Simulation summary

| crystal | space group | case | theory | remark | result |
|---|---|---|---|---|---|
| Al2Ni4TiSc | P4/mmm | in the ScTiCu4Al2 lattice | DFT-HSE06 | - | density of electronic states g(E) within roughly 0.2 eV on either side of the Fermi level 0.452 states/eV per atom |
| MoVZr2 | R-3m | - | DFT-PBEsol | - | V/N 18.0 Å3/atom |
| Al3CoNiPt | P4mm | - | r2SCAN-L | - | V/N 12.6 Å3/atom |
| Zn3Cd4S7 | R3m | - | DFT-PBEsol | doubtful | static dielectric constant κ 9.7 |
| AlTi4C2S | P-6m2 | - | DFT-HSE06 | - | density of electronic states g(E) within roughly 0.2 eV on either side of the Fermi level 0.183 states/eV per atom; G_Hill 142.2 GPa; Young's modulus (Voigt–Reuss–Hill average) 333.4 GPa; elastic stiffness coefficient c11 365.0 GPa; elastic stiffness coefficient c12 75.75 GPa; elastic stiffness coefficient c13 78.33 GPa |
| Ta2BaNaO6 | P4/mmm | - | WC | - | density of electronic states g(E) within roughly 0.2 eV on either side of the Fermi level 0.168 states/eV per atom |
| Ga2TiMg5 | C222 | - | SOGGA | - | net spin moment 0.12 μ_B/atom |
| tetragonal KN3 | - | - | HSE06+BSE | - | EB of the lowest-lying direct exciton 3.119 eV |
| Zn4Sr3 | Immm | - | DFT-r2SCAN | - | lowest zone-center optical phonon frequency (negative if imaginary) 58.61 1/cm |
| VIn3O4Cl4 | Fmm2 | - | r2SCAN+D3(BJ)-ATM | - | net spin moment 0.17 μ_B/atom |
| Mo4CoNb | Cmm2 | - | DFT-r2SCAN | - | V/N 15.1 Å3/atom |
| Ir2EuBaGe6 | Amm2 | - | optPBE-vdW | - | net spin moment 0.68 μ_B/atom |
| AgRbTe | P-6m2 | - | r2SCANh | - | V/N 34.7 Å3/atom |
| AgSeO4 | P-1 | - | DFT-PBEsol | - | B0 22 GPa |
| InGaAl2Sb2As2 | Cm | - | DFT-r2SCAN | - | electron effective mass 0.07 m_e |
| TaCsOCl4 | C2 | - | DFT-r2SCAN | doubtful | hole eff. mass (directional harmonic avg.) 2.069 m_e |
| Zr6CN5 | P-3m1 | - | DFT-HSE06 | - | V/N 12.0 Å3/atom |
| BaCaMg | I4mm | +2% biaxial strain in the (110) plane, other dimensions held | DFT-r2SCAN | without LO-TO splitting | highest Γ-point phonon frequency 179 1/cm |
| Pb4BeSSe4 | R3m | - | DFT-r2SCAN | without LO-TO splitting | highest Γ-point phonon frequency 384 1/cm |
| WMo | Cmmm | - | DFT-r2SCAN | - | density of electronic states g(E) within roughly 0.2 eV on either side of the Fermi level 0.484 states/eV per atom; average vF 8.126 10⁵ m/s; orientationally averaged unscreened plasma frequency 7.933 eV; bulk resistivity × MFP, directional mean 7.437 10⁻¹⁶ Ω m² |
| Al3ZnLa2 | R-3m | - | DFT-PBEsol | - | elastic stiffness coefficient c33 121.1 GPa; elastic stiffness coefficient c44 41.05 GPa; polycrystalline Poisson's ratio ν (Hill average) 0.246; polycrystalline P-wave velocity 4.807 km s⁻¹; polycrystalline shear wave velocity 2.789 km s⁻¹; Debye temperature derived from elastic moduli 332.6 K |
| Ga2MgSiN4 | I-42m | at 6 gigapascals | DD-r2SCANH | - | calculated band-gap energy 5.23 eV |
| ZnHfF6 | Fm-3m | - | DFT-PBEsol | - | static dielectric constant κ 6.4 |
| Ag4O3 | I41/amd | - | r2SCAN+D3(BJ)-ATM | - | V/N 16.0 Å3/atom |